Calculated properties

crystal, space group, method, theoretical min. direct gap [eV]
Cs3NbCl8, P63mc, r2SCAN+rVV10, 1.19